* low-density amorphous InGaZnO4 (4.75 g/cm³), Ga atom (bonded to 4 O at 1.83 to 1.87 Å), defect-free, quenched sample 3: r²SCAN with semicore states (remark: such values missed their lab check; a learned potential made the glass) ⁷¹Ga quadrupole coupling C_Q (eQV_zz/h) 12.0 MHz
* N + Nb system (two neutral atoms in free space), lowest electronic state found, head-on collision, by centre-of-mass energy: scalar-relativistic r²SCAN (remark: not checked against measurements) r_min at 1 eV 1.277 Å, r_min at 3 eV 1.241 Å, r_min at 10 eV 1.152 Å, r_min at 30 eV 1.013 Å, r_min at 100 eV 0.821 Å, r_min at 300 eV 0.627 Å
* OH-terminated amorphous HfO2 (6.7 OH nm⁻²), surface Hf atom (bonded to 6 O, and to N of the adsorbate; 3.2 Å below the adsorbate-free surface's top heavy atom) beside intact adsorbed NEt3, coverage 0.84 per nm²: HSE06 ΔSCF on r²SCAN+rVV10 geometries (remark: its lab check passed, but had no case like this; one small patch, and a learned potential made the glass; less sure for a transition metal in a compound) hafnium 4f7/2 core-electron binding energy shift (ΔCEBE) from the same level in the substrate 0.30 eV
* the reaction Mo(PhEt)2(g) + 32 N2O(g) → Mo(s) + 16 CO2(g) + 10 H2(g) + 32 N2(g), PhEt: ethylbenzene: CCSD(T) with measured sublimation enthalpies reaction enthalpy at 298 K -95.63 eV
* wurtzite ZnO alloyed with Mg at 50% of cation sites, with Mg filling contiguous (0001) planes in turn, stress-free, Zn24Mg24O48 cell, single domain: r²SCAN+rVV10 (remark: not checked against measurements) second-order elastic constant C11 209 GPa, second-order elastic constant C12 120 GPa, second-order elastic constant C13 106 GPa, second-order elastic constant C33 180 GPa, second-order elastic constant C44 46 GPa
* gas-phase reaction AuMe(NMe3) → AuMe + NMe3: r²SCAN-D4//PBE0-D3(BJ) (remark: this method missed its lab check) BDE_298 134.0 kJ mol⁻¹
* (0001)-oriented wurtzite-phase ZnO, surface-hydroxylated to 5.6 bridging OH groups/nm², C atom (bonded to 3 H and C) of intact adsorbed acetic acid, coverage 0.92 per nm²: r²SCAN ΔSCF on r²SCAN+rVV10 geometries (remark: the slab has an unscreened polarization field; the slab's own field lowers the top's lines by roughly 0.2 eV against the substrate's; at best metastable, as a reacted form is lower; a bond of the surface opens) C 1s binding energy (referenced to the vacuum level of the adsorbate-free surface, calibrated to one measured line) 288.04 eV
* Pt in No. 225, in shear on (111) along [1-10], other stresses relaxed: DFT (r2SCAN) (remark: a lower, probably false magnetic state was set aside) relative volume change at 7% shear strain 0.2 %
* nitrogen-on-oxygen substitutional defect in amorphous indium-gallium-zinc oxide (In:Ga:Zn molar ratio of 10:1:1), at an O site originally bonded to Ga at 1.84 Å, Ga at 1.86 Å, Zn at 1.94 Å, Fermi level at the conduction band minimum, against ½N2 and ½O2: DD-PBE0 (remark: a learned potential made the glass; not checked against measurements, and a related check on crystals missed; a single hole may be bound too weakly; one site in one model; includes a lasting rearrangement of the glass) formation energy in charge state 0 4.14 eV
* electron-induced dipolar dissociation of gaseous RuF3 into F⁻ and RuF2⁺: B2GP-PLYP-D3(BJ)//ωB97X-D3(BJ) (remark: not checked against measurements) minimum energy thermochemically required for the reaction at 0 K 10.15 eV
* Ti–O bond cleavage in Ti(OH)2F-OTi(OH)3 (a cluster model of TiO2) by H3PO4 in aqueous solution, 3 further explicit waters, etchant at 1 mol/L, a path on which the metal first binds the new group: ωB97M-V/SMD//B3LYP-D4 (remark: this method missed its lab check; the change with temperature is unreliable; rough, as its top isn't a saddle; the metal has fewer neighbors than in many solids, so may react far more easily than its film; the metal may hold too few waters; ωB97M-V's barriers on metals are below measured ones; forms with a further bridge, which can be much lower, were left out) Gibbs energy of activation at 80 °C taken as the largest increase from the reactants or any preceding minimum on or off the reaction path 57.3 kJ mol⁻¹, per-bond log10 TST rate (rate in s⁻¹) for 1 M etchant at T = 80 °C 4.4, Gibbs energy of activation at 160 °C taken as the largest increase from the reactants or any preceding minimum on or off the reaction path 57.9 kJ mol⁻¹, per-bond log10 TST rate (rate in s⁻¹) for 1 M etchant at T = 160 °C 6.0
* the reaction CCN* → C2* + N* on Si-terminated PtSi(011) (axes b < a < c): rev-vdW-DF2 (remark: this method missed its lab check; the surface itself rearranges) activation energy (Ea) relative to the adsorbed reactant state 3.14 eV
* a-Hf2Si2O5N2, reaction Si-N + HF → Si-F + H-N of one molecule with one Si-N bond, at one 1.7 Å bond picked as typical, with the attacked Si bonded to 2 O and 2 N, and the leaving N to 3 Si at angles of 122° and 123° to the bond: transition-state theory on r²SCAN+rVV10 (remark: not checked against measurements; a learned potential made the glass; other bonds change too; includes the molecule's move from another atom, where it may react more easily; the attacked bond doesn't fully break; a higher saddle may lie on the way; no tunnelling or back reaction) log₁₀(k0/s⁻¹) at 25 °C, with the zero-point term absorbed into the prefactor k0 12.7, log₁₀(k0/s⁻¹) at 400 °C, with the zero-point term absorbed into the prefactor k0 12.2, log₁₀(k0/s⁻¹) at 900 °C, with the zero-point term absorbed into the prefactor k0 12.0
* gas-phase electron-impact dissociative ionization FCN + e⁻ → N⁺ + CF + 2e⁻, parent molecule: cyanogen fluoride: PBE0-D3(BJ)//ωB97X-D3(BJ) minimum energy thermochemically required for the reaction at 0 K 21.97 eV
* 2H-MoSe2 (P63/mmc) with a substitutional P_Se density of 5.0×10²⁰ cm⁻³ (1.56% of the Se sublattice), bulk layered crystal, periodic array of neutral dopants, at the undoped r2SCAN+rVV10 lattice, no spin-orbit coupling: LAK on r²SCAN+rVV10 geometries (remark: not checked against measurements; the mass is rough, as the band is strongly mixed) Fermi-surface band velocity as a fraction of the undoped band's, corrected for folding by the dopant superlattice 0.85
* O(2×2)/Ru(0001) surface with hcp-site O at 1/4 ML coverage, Sn atom (in C6H18N3Sn; bonded to 3 N, and to 2 Ru of the surface) of reacted Sn(NMe2)4 (split into C6H18N3Sn (on Ru) and C2H6N (on Ru)), coverage 0.99 per nm²: PBEsol ΔSCF on r²SCAN+rVV10 geometries (remark: not checked against measurements; other products may be lower) core-level Sn 3d5/2 binding-energy shift (relative to Sn bonded to 4 N in gaseous Sn(NMe2)4, after adding the adsorbate-free surface's work function) -0.58 eV
* amorphous In-Ga-Zn-O (In:Ga:Zn = 1:1:2), Zn atom (bonded to 5 O; 3.68 Å from the defect) at interstitial H (charge -1; as H on metal; nearest metals Zn at 1.7 Å, Zn at 1.7 Å, Zn at 2.7 Å, In at 2.9 Å and Zn at 3.0 Å): LAK on r²SCAN geometries (remark: such values missed their lab check; a learned potential made the glass; usually not the lowest form at this charge) nuclear quadrupole coupling constant C_Q of ⁶⁷Zn 24.8 MHz
* the gas-phase reaction PtCl → Pt + Cl: CCSD(T)//PBE0-D3(BJ) (remark: not checked against measurements; spin-orbit coupling is treated only roughly; a ground state's spin is unsure; the program warned about an electronic state) BDE_298 277.3 kJ mol⁻¹
* N2/TiSi(210) (Si termination, lattice parameters b < c < a): RPBE//rev-vdW-DF2 (remark: the same calculation in rev-vdW-DF2 missed its lab check) surface binding energy of the adsorbate, Eb (negative if bound) -0.29 eV, formation energy relative to NH3(g) and H2(g) 1.32 eV
* wurtzite-structure GaN with 33.3% of its cation sites occupied by In, (0001) film at -1% biaxial strain, one quasi-random Ga32In16N48 cell: DFT (PBEsol) (remark: not checked against measurements) basal-plane static dielectric constant at fixed strain 11.25, low-frequency dielectric constant for E ∥ c, clamped cell 12.59
* N2H4* → 2 NH2* on acac-precovered Rh(111) (1.3 acac/nm²), 1.57 nm² cell, acac: acetylacetonate: harmonic transition-state theory on RPBE//rev-vdW-DF2 (remark: any barrier to entering the layer is left out) log10 of the reactive sticking coefficient at 300 °C, neglecting site blocking by the layer -1.4
* pristine monoclinic ZrO2(-111), surface Zr atom (bonded to 6 O and H, and to Si of the adsorbate; 1.3 Å below the adsorbate-free surface's top heavy atom) beside reacted Si2H6 (split into SiH3 (on O) and SiH3 (on Zr)), coverage 0.75 per nm²: r²SCAN on r²SCAN+rVV10 geometries (remark: other products may be lower) Bader effective charge of zirconium in the ground state 2.61 e
* ZnEt2 adsorbed on bare TiN(100), coverage 0.56 per nm², intact: r²SCAN+rVV10 substrate deformation energy E_def,sub 0.12 eV, adsorbate distortion energy 0.47 eV, interaction energy of the deformed adsorbate and surface -1.87 eV, change in nonlocal dispersion energy on adsorption -0.53 eV
* second transition state in the aqueous cleavage of the Si-Si bond of SiH2(OH)-Si(SiH3)3 (a cluster model of silicon) by HF, 3 further explicit waters, etchant at 1 mol/L, associative path; at this point: Si-Si breaks: ωB97M-V/SMD//B3LYP-D4 (remark: the vibrations don't confirm a saddle) Si–Si(leaving group) Wiberg bond index 0.19, net atomic charge of the silicon centre from intrinsic atomic orbitals 1.38 e, intrinsic atomic orbital (IAO) charge of the departing silicon -0.51 e
* removal of one chlorine atom from an isolated AsOCl3 molecule to leave AsOCl2: ωB97M-V//ωB97X-D3(BJ) (remark: not checked against measurements) bond dissociation energy at 0 K 2.81 eV
* amorphous In-Ga-Zn oxide (In:Ga:Zn = 3:1:2), In atom (bonded to 6 O at 2.18 to 2.30 Å), defect-free, quenched sample 2: DFT (r2SCAN) (remark: such values missed their lab check, which had only other elements; a learned potential made the glass) ¹¹⁵In NMR quadrupolar coupling parameter C_Q -67 MHz, electric field gradient asymmetry parameter 0.45
* gas-phase dissociative ionization e⁻ + InH2(OSiMe3) → InH2 + OSiMe3⁺ (rearranged) + 2 e⁻: ωB97M-V//ωB97X-D3(BJ) (remark: not checked against measurements) minimum energy thermochemically required for the reaction at 0 K 10.06 eV
* wurtzite AlN with Mg on 6.25% of the cation sites and Mo on 2.08% of the cation sites, stress-free, one quasi-random Al44Mg3MoN48 cell: hybrid DFT (HSE06) (remark: this method missed its lab check) calculated electronic band gap (counting any defect levels) 2.50 eV
* polar orthorhombic (Pca21) Hf0.25Zr0.75O2, stress-free, one quasi-random Zr24Hf8O64 cell, uniform polarization reversal with the polar and spacer layers swapping roles: DFT (PBEsol) (remark: the same calculation in r2SCAN+rVV10 missed its lab check; another path to the same state is lower; real films switch at far lower fields) forward-switching intrinsic Ec, from the steepest gradient of the energy–polarization path 16.8 MV/cm, theoretical intrinsic coercivity from the steepest slope of the polarization-reversal path, backward 16.8 MV/cm
* B3 AlSb, chlorine incorporated on the antimony sublattice (ClSb), with the pure elements as reservoirs: hybrid DFT (HSE06) (remark: not checked against measurements) formation energy with the Fermi level at midgap 1.06 eV, preferred defect charge q with the electron chemical potential at mid-gap 0.00 e, ΔEf(q = +2) with the Fermi energy at the VBM -0.40 eV, ΔEf(q = 0) with the Fermi energy at the VBM 1.06 eV, ΔEf(q = -2) with the Fermi energy at the VBM 4.09 eV
* otherwise clean GaAs(110), reaction H2(g) + CH3* → H* + CH4(g) (exchange with a surface group; the molecule's H atom bonds to the surface group's C atom, and the rest of the molecule stays on the surface) at a surface Ga atom, a neighbouring As bears H, 1.35 nm² cell: transition-state theory on ωB97M-V//r²SCAN+rVV10 (remark: not checked against measurements) decadic logarithm of the rate per available site in 1/s, from the gas phase over the barrier, at 1 Torr and 400 °C -8.5, decadic logarithm of the rate per available site in 1/s, from the gas phase over the barrier, at 1 Torr and 550 °C -6.3, decadic logarithm of the rate per available site in 1/s, from the gas phase over the barrier, at 1 Torr and 700 °C -4.8
* single Ru adatom on 1 ML pseudomorphic Rh/Cu(111): DFT (PBEsol) (remark: functionals disagree on its spin; the added element's arrangement is assumed) closest Rh separation at the diffusion saddle point (lowest-barrier hop) 2.36 Å, Δz from the clean surface's topmost atom, at the saddle point of the hop with the lowest activation energy 1.94 Å, q_Bader at the saddle point of the easiest hop 0.23 e, adatom spin moment magnitude (Hirshfeld) at the lowest-barrier hopping saddle point 1.04 Bohr magnetons